Calculated properties

| Crystal | Space group | System | Functional | Remark | Result |
|---|---|---|---|---|---|
| Ru2AgCu5 | P4/mmm, #123 | - | GGA-PBEsol | - | density of states within about 0.2 eV of the Fermi level 0.573 states/eV per atom |
| Co7Al | Fm-3m | -1.5% uniaxial strain along [001] | r²SCAN | - | net moment 1.46 μB/atom |
| W7Ag | C2/m, #12 | - | GGA-PBEsol | - | phonon-limited resistivity at 300 K 18.6 μΩ cm |
| Ga3AlPAs3 | P3m1, #156 | biaxial ε_∥ = +1%, (0001) plane | GGA-PBEsol | without LO-TO splitting | top optical phonon 371 cm-1 |